Calculated properties

## gas-phase reaction Fe(tfac)3 → Fe(tfac)2 + tfac, tfac: trifluoroacetylacetonato
ωB97M(2)//PBE0-D3(BJ) results
remark: not checked against measurements; a ground state's spin is unsure
enthalpy of bond dissociation at 298 K: 215.8 kJ mol⁻¹

## gaseous SnCl(OH)3⁺, doublet, cation of: chlorotrihydroxotin
ωB97X-D3(BJ) results
zero point energy (ZPE): 1.120 eV
smallest harmonic wavenumber: 105 cm^-1
harmonic wavenumber of the highest-frequency mode: 3835 cm^-1

## clean Ru(0001), reaction HfCp(NMe2)3 → Hf(C5H5)(NMe2)2* + NMe2* (HfCp(NMe2)3 = (cyclopentadienyl)tris(dimethylamido)hafnium) at a full inhibitor layer of thiophene (bound by thiophene → C4H4S*; 2.5 per nm²), 1.57 nm² slab cell, gas phase at 10 Pa
transition-state theory on r²SCAN+rVV10 results
remark: not checked against measurements; the product can fall back, so it assumes a further step that takes 1 s; with estimated vibrations
log10 of the net rate per site in s⁻¹ at 150 °C, ignoring competing reactions: -26.6
log10 of the net rate per site in s⁻¹ at 250 °C, ignoring competing reactions: -25.5
log10 of the net rate per site in s⁻¹ at 350 °C, ignoring competing reactions: -24.7

## dimerized Si(100) (2×1) with a monolayer of F, one on each dimer atom, O atom (in CO; bonded to C) of reacted CO (inserted into a surface Si-Si bond), at a coverage of 0.85/nm²
HSE06 ΔSCF on r²SCAN+rVV10 geometries results
remark: other products may be lower; less sure, as electrons probably drifted into a level that the hole pulls down
O 1s BE (vs. E_vac of the adsorbate-free surface, one-point calibration to experiment): 537.08 eV

## reaction 19 Mo(s) + MoH2Cp2(g) → 10 Mo2C(s) + 6 H2(g)
r²SCAN+rVV10//rev-vdW-DF2 results
remark: this method missed its lab check, putting depositions too far uphill
electronic energy of reaction: -6.01 eV
reaction Gibbs energy at 200 °C with all gaseous species at partial pressures of 1 bar: -10.07 eV
reaction Gibbs energy at 300 °C with all gaseous species at partial pressures of 1 bar: -10.64 eV
reaction Gibbs energy at 400 °C with all gaseous species at partial pressures of 1 bar: -11.23 eV

## HfO₂/nitrided-SiO₂ gate stack on Si(001), mean line of the regular O atoms inside the amorphous SiO2 on the channel's lower face in a stack
HSE06 ΔSCF results
remark: one small model of the interface; includes this model's interface dipole
ΔEB(O 1s) relative to the average inside the amorphous SiO₂ on the upper channel face: 0.31 eV

## splitting of the cyclic adsorbate CH₂CH₂CHCHCH into adsorbed CpH and one hydrogen adatom on the aluminum-terminated (110) facet of Al₃Ti
harmonic transition-state theory on r²SCAN+rVV10//rev-vdW-DF2 results
remark: the same calculation in rev-vdW-DF2 missed its lab check on barriers
log10(k1/s⁻¹), forward step, T = 200 °C: 3.8
log10(k1/s⁻¹), forward step, T = 300 °C: 5.4
log10(k1/s⁻¹), forward step, T = 400 °C: 6.6
lg(k_rev/s⁻¹) at 300 °C, site-normalised, unit coverages: 8.1

## non-crystalline In-Ga oxide of metal composition In:Ga = 1:1, O atom (bonded to 2 In and 1 Ga at 1.85 to 2.19 Å), no defects, quench #2
LAK on r²SCAN geometries results
remark: such values missed their lab check; a learned potential made the glass
C_Q (e²qQ/h) of ¹⁷O: -4.89 MHz

## a-InGaZnO₄ at a low density of 4.75 g/cm³, O atom (neighbours Ga at 2.00 Å (which has 4 O), In at 2.05 Å (4 O), In at 2.09 Å (6 O); 2.55 Å from the defect) at interstitial H (charge -1; as H on metal; nearest metals Ga at 1.7 Å, Zn at 1.8 Å, Ga at 3.1 Å, In at 3.4 Å and In at 3.5 Å)
r²SCAN results
remark: not checked against measurements; a learned potential made the glass; usually not the lowest form at this charge; without the cell's charged background, about 0.2 eV higher per unit of positive charge; with the core hole its sign may differ
initial-state chemical shift of the O 1s binding energy from its mean in the defect-free film: -0.22 eV
initial-state oxygen 1s core-electron binding energy minus that of the same atom without the defect: -0.83 eV

## non-crystalline Na₂Si₂O₅, reaction Na-O + H2O → Na-OH + H-O of one molecule with one Na-O bond, at one 2.48 Å bond picked for a low transition state, with the attacked Na bonded to 4 O, and the leaving O to 1 Si and 3 Na at angles of 96°, 120° and 121° to the bond, before the molecule comes
r²SCAN+rVV10 results
remark: a learned potential made the glass
net charge on the attacked Na by Bader partitioning: 0.89 e
leaving O Bader charge: -1.63 e

## a free-standing (111) film of 2 cation layers cut from polar orthorhombic (Pca21) HfO2, polar axis c, with 4 H2O taken up on each face and 1 × (H⁺ taken off on the positive face and H⁺ added on the negative face) per 45 Å² cell
r²SCAN on r²SCAN+rVV10 geometries results
remark: not checked against measurements; some molecules are loosely bound and turn easily; sensitive to the arrangement of H
E_vac(P+ face) − E_vac(P− face): 1.02 eV

## amorphous SiO2 with 4.1 OH per nm², Cl atom (bonded to B; accepting an H bond from O; one of 3 alike) of intact adsorbed BCl3, coverage 0.69 per nm²
r²SCAN on r²SCAN+rVV10 geometries results
remark: one small patch, and a learned potential made the glass; the surface is metastable, as it has a lower form
Bader charge on Cl in the ground state: -0.71 e
net Bader charge of the core-ionized chlorine atom, core-hole charge included: 0.05 e
ΔN_Bader of the adsorbate (core-hole state minus ground state, overestimates charge transfer): 0.10
range (max − min) of Cl 2p3/2 shifts over like atoms in the initial-state approximation: 0.30 eV

## [Cu(C₃H₄N₂)(OH)(H₂O)₃]⁺ in aqueous solution, square pyramidal, doublet, ligand bound by 1 ring N, protonated at ring N; ligand, in any protonation state: imidazole
B3LYP-D4/C-PCM with no outer waters results
Cu–N_ring bond distance: 1.986 Å
Cu–OH bond length: 1.901 Å
d_min(Cu–OH2): 2.077 Å
longest Cu–O(H2O) bond: 2.362 Å

## clean Cu(111), ordered monolayer of the thiol C6H5F9S (R-SH → RS* + ½ H2, R = 1H,1H,2H,2H-perfluorohexyl)
rev-vdW-DF2 results
remark: not checked against measurements; without the metal adatoms that real thiolates bind; a small difference, which magnifies errors
grafting energy per additional molecule between grafting densities of 2.60 and 3.04 nm⁻² (negative = favourable): -2.4 eV
grafting energy per additional molecule between grafting densities of 3.04 and 3.64 nm⁻² (negative = favourable): -1.3 eV

## gaseous ScBr3, name: scandium tribromide
ωB97M-V without VV10//ωB97X-D3(BJ) results
dipole moment: 0.01 D

## non-crystalline Ga-Zn oxide of metal composition Ga:Zn = 2:1, O atom (bonded to 3 Ga; 2.54 Å from the defect) at interstitial H (charge +1; as a hydroxyl; nearest metals Ga at 2.4 Å, Zn at 2.5 Å, Zn at 2.5 Å, Ga at 2.7 Å and Ga at 2.8 Å)
HSE06 on r²SCAN geometries results
remark: such values missed their lab check; a learned potential made the glass
C_Q (e²qQ/h) of ¹⁷O: 6.10 MHz

## F–Sb pair (neutral atoms, isolated), lowest electronic state found, relative to the separated-atom limit
scalar-relativistic ωB97M-V results
remark: not checked against measurements
interaction potential at an internuclear distance of 1.1 Å: 43.59 eV
interaction potential at an internuclear distance of 1.2 Å: 24.00 eV
interaction potential at an internuclear distance of 1.3 Å: 11.98 eV
interaction potential at an internuclear distance of 1.4 Å: 4.725 eV
interaction potential at an internuclear distance of 1.5 Å: 0.430 eV
interaction potential at an internuclear distance of 1.6 Å: -2.035 eV

## gaseous SnCl3(NH3), name: amminetrichlorotin
ωB97M-V//ωB97X-D3(BJ) results
remark: not checked against measurements
adiabatic IP: 7.00 eV

## alpha-gallium mononitride, manganese atom occupying a gallium lattice site, spin-5/2 defect with charge -1 in a roughly C_3v configuration
r²SCAN on HSE06 geometries results
total spin-up minus spin-down population of the Ga atoms: 0.13 electrons
total spin-up minus spin-down population of the Mn atoms: 4.48 electrons
total spin-up minus spin-down population of the N atoms: 0.39 electrons

## the reaction SiH2OC(CH3)(CHC(CH3)(O))* → SiHOC(CH3)(CHC(CH3)(O))* + H* on Si-terminated IrSi(011) (axes b < a < c)
rev-vdW-DF2 results
remark: this method missed its lab check
forward barrier Ea,fwd, referenced to the adsorbed reactant: 0.15 eV

## InMe3 adsorbed on Ge(100)-(2×1), with one OH and one H on each dimer, and every OH on the same side of the row, coverage 0.78 per nm², reacted: split into InC2H6 (on O) and CH3 (on Ge), 1 In-C bond opened
rev-vdW-DF2//r²SCAN+rVV10 results
remark: not checked against measurements; other products may be lower
reactive adsorption energy relative to the gas-phase molecule (negative = exothermic): -1.40 eV

## metathesis reaction WOCl₄ + SiH₂I₂ → WOCl₃I + SiH₂ClI in the gas phase
r²SCAN-D4//ωB97X-D3(BJ) results
remark: not checked against measurements
H(products) − H(reactants) at 298 K: -2.6 kJ mol⁻¹

## the gas-phase reaction Zr(NHtBu)(NMe2)3 → Zr(NH2)(NMe2)3 + Me2C=CH2
ωB97M(2)//PBE0-D3(BJ) results
remark: not checked against measurements
Δ‡H at 298 K (one step): 282.5 kJ mol⁻¹

## Cl on O's site in amorphous In-Ga-Zn oxide (In:Ga:Zn = 1:3:2), at an O site originally bonded to Ga at 1.84 Å, Ga at 1.85 Å, Zn at 1.99 Å
DD-PBE0 results
remark: a learned potential made the glass; not checked against measurements; one site in one model
reaction energy ΔE for V_O (charge 0) + ½Cl₂ → filled site (charge +1) with EF at the conduction band minimum (negative if favourable): -0.78 eV
reaction energy ΔE for V_O (charge +2) + ½Cl₂ → filled site (charge +1) with EF at the conduction band minimum (negative if favourable): -2.73 eV